| compound | symmetry | case | experiment | method | calculated electronic band gap [eV] |
|---|---|---|---|---|---|
| Fe-Pt-Ni compound Fe4PtNi2 | R-3m, no. 166 | on the lattice of Fe4CoNi2 | - | AM05 | 0.00 |
| wurtzite AlN | P63mc | - | band gap = 6.28 eV | GLLB-SC | 6.45 |